Simulation summary

hydroxylated (101) face of α-cristobalite SiO2 with 4.9 OH nm⁻² present as single silanols, band of the C-C stretch of CH2 bonded to C and Si (mixed with the C-C stretch of CH3 bonded to C; rock of CH3 bonded to C; one mode per cell) at the reacting site after the step O-H* + Si(nPr)Cl3 → O-Si(nPr)Cl2* + HCl, lateral cell size 1.6 nm² by r2SCAN+rVV10 (remark: the product may have lower forms) → d_avg of the bonds involved in the stretching mode 1.536 Å, Cartesian force constant of the bonded pair projected onto the bond axis 16.2 eV/Å², fraction of the band's vibrational character from the assigned motion 38 %